crystal  space group  case  method  remark  result
tetragonal SiS2  I-42d  -  rSCAN  -  hole effective mass (harmonic mean over directions) 1.128 mₑ
Ge2SnSSe2  C2  C2 order with 50% unlike pairs  optB86b-vdW  doubtful: it includes the strain energy of another functional's geometry  E − E(Imm2 ordering) -0.894 meV per atom
Rh7Sn  Fm-3m  -  GGA-PBEsol  -  lattice parameter a 7.682 Å; theoretical density 12.29 g/cm3; mean nearest-neighbor separation 2.716 Å
Li7Ni3  C2/m  -  r²SCAN  -  DOS within ~0.2 eV of EF 0.504 states/eV per atom
C9H5N  P-1  at 2 GPa  HISS  -  computed Eg 4.07 eV
ordered ZrNbAl0.5Ga0.5  Imma  -  r²SCAN  -  theoretical density 6.709 g/cm3; mean nearest-neighbor separation 2.793 Å; lattice parameter a 5.485 Å; lattice parameter b 5.486 Å; c-axis lattice parameter 30.59 Å
Nb2IrCo  R-3m  -  HSE  doubtful: the cell isn't fully relaxed  DOS within ~0.4 eV of EF 0.682 states/eV per atom; spin polarization around the Fermi energy -1.71 %; largest atomic spin magnetic moment 1.968 μB
ordered Cd0.75Zn0.25S0.75Te0.25  P3m1  -  Stillinger-Weber (force field)  -  G_VRH 33.13 GPa; VRH-averaged elastic modulus E 85.79 GPa; single-crystal elastic constant C11 121.4 GPa; single-crystal elastic constant C12 49.56 GPa; single-crystal elastic constant C13 43.12 GPa; single-crystal elastic constant C33 113.8 GPa
Cu2MnSiS3Se  Cm  at 2.5 GPa  HSE  -  maximum first-shell bond length around selenium 2.538 Å; (V − V0)/V0 -3.173 %
Ge3S4Te2  P3m1  -0.5% biaxial strain in the (0001) plane  rev-vdW-DF2  -  computed Eg 0.00 eV
Sc4SbTe3  Fmmm  -  HSE  -  DOS within ~0.4 eV of EF 0.484 states/eV per atom
Sr2Cu3O5  Immm  -2.25% biaxial strain in the (001) plane  r²SCAN  -  DOS within ~0.2 eV of EF 0.350 states/eV per atom; mean in-plane stress (negative in compression) -5.478 GPa
PuSe  Pm-3m  -  mBEEF  -  net magnetic moment μ 3.00 μB/atom
ordered SnS0.5Se1.5  Cm  Cm order with 46% unlike pairs  r2SCAN+D3(BJ)  -  formation energy -0.36 eV/atom
ordered Mg0.25Cd0.25Zn0.25Hg0.25S  I-4  -  GGA-PBEsol  -  average volume per atom 22.8 Å³/atom
K2AgF3  P-3m1  -  RPA@r2SCAN  -  formation energy -2.28 eV/atom
MgB2Te4  I4/m  -  LMBJ  -  hole effective mass (harmonic mean over directions) 0.467 mₑ
Sc4Bi3Se  Cmmm  Immm order with 42% unlike pairs  r²SCAN  -  formation energy -1.07 eV/atom
K3BBi2  C2/c  -  PET-MAD-S 1.6 (machine-learned potential)  without LO-TO splitting  highest phonon wavenumber at q = 0 (without LO–TO splitting) 797 1/cm
AgRuNi2C  P4/mmm  -  r²SCAN  -  DOS within ~0.2 eV of EF 1.076 states/eV per atom; G_VRH 85.34 GPa; VRH-averaged elastic modulus E 226.9 GPa; single-crystal elastic constant C11 334.0 GPa; single-crystal elastic constant C12 166.5 GPa; single-crystal elastic constant C13 128.2 GPa
Ag2ZnCl4  Fmm2  -  r²SCAN  doubtful: it includes the strain energy of another functional's geometry  E − E(I-4 ordering) 3.126 meV per atom
TiSi4C5  R3m  +1% uniaxial strain along [1-100]  PET-OMat-S (machine-learned potential)  -  strain energy per atom 1.229 meV per atom; uniaxial stress σ (positive in tension) 3.626 GPa
RbMoTeO6  P-31m  -  GGA-PBEsol  -  formation energy -1.63 eV/atom
HfNbZrS6  R3  -  rVV10  -  average volume per atom 21.7 Å³/atom